Computed values

Q: What does r2SCAN meta-GGA give for Ba3Sc2O5F2 (space group I4/mmm)?
A: The electron Frohlich coupling is 2.81, the electron polaron binding is 163 meV, the electron polaron mass is 1.1 m_e, the hole Frohlich coupling is 5.85 and the mean longitudinal polar phonon is 56 meV.

Q: What does r2SCAN+U and HSE06 give for tetragonal FeV₂O₄ (space group #88)?
A: The strongest infrared line is 425 cm-1, the strongest infrared line's intensity is 2102 km/mol, the total infrared intensity is 6037 km/mol and the highest polar longitudinal frequency is 705 cm-1.

Task: estimate the r2SCAN+SOC result for hole transport in orthorhombic YMgScS₄ (space group #74).
Answer: Seebeck coefficient at 600 K (doping 1e+18 per cm³) 695 μV/K, Seebeck coefficient at 600 K (doping 1e+19 per cm³) 497 μV/K, Seebeck coefficient at 600 K (doping 1e+20 per cm³) 305 μV/K and Seebeck coefficient at 600 K (doping 1e+21 per cm³) 140 μV/K

Task: estimate the r2SCAN meta-GGA result for tetragonal ordered BeSn₀.₅Ge₀.₅P₂ (space group #82) (remark: without LO-TO splitting).
Answer: highest zone-center phonon 594 cm⁻¹

Task: estimate the r2SCAN meta-GGA result for triclinic Mg₂Ta₂O₇ (space group #2) (at a temperature of 600 K).
Answer: lattice thermal conductivity (a) 2.2 W/(m K), lattice thermal conductivity (b) 2.4 W/(m K) and lattice thermal conductivity (c) 2.4 W/(m K)

Task: estimate the r2SCAN meta-GGA result for tetragonal CaCuN (space group #131) (at a temperature of 600 K).
Answer: lattice thermal conductivity (a) 6.2 W/(m K), lattice thermal conductivity (b) 6.2 W/(m K) and lattice thermal conductivity (c) 2.6 W/(m K)

Q: What does r2SCAN+U give for Cr2MoF8 (space group C2/m)?
A: The highest mode slope is 7.8 cm-1/GPa, the highest mode Gruneisen parameter is 0.89, the least Gruneisen parameter of modes from 50 cm-1 is -1.3 and the bulk modulus is 73 GPa.

Task: estimate the r2SCAN meta-GGA result for orthorhombic La₂ZnO₄ (space group #62) (at a temperature of 300 K).
Answer: cubic forces at classical thermal displacements percent of harmonic 17, four phonon percent of heat carrying phonons scattering 7 and tunnelling percent of conductivity 10

Task: estimate the HSE06 hybrid DFT result for rhombohedral CaNiPd₃O₈ (space group #166).
Answer: electronic permittivity 5.44, refractive index 2.33, birefringence 0.900, reflectance below the gap 0.160 and electronic polarisability 24.8 Å³ per formula unit

Q: What does r2SCAN+U give for monoclinic ZnCo₄O₈ (space group #12) (at a temperature of 300 K)?
A: The median speed (heat carriers along the best direction) is 3.4 km/s and the median lifetime (heat carriers along the best direction) is 2.6 ps.

Q: What does r2SCAN meta-GGA give for monoclinic Ca₄Nb₂O₉ (space group #14)?
A: The highest mode slope is 4.2 cm-1/GPa, the highest mode Gruneisen parameter is 0.69, the least Gruneisen parameter of modes from 50 cm-1 is 0.2 and the bulk modulus is 130 GPa.

Task: estimate the r2SCAN+U result for cubic Co₃O₄ (cobalt(II,III) oxide) (space group #227) (at a temperature of 300 K).
Answer: frequency below which heat is carried (50%) 98 cm-1 and frequency below which heat is carried (90%) 258 cm-1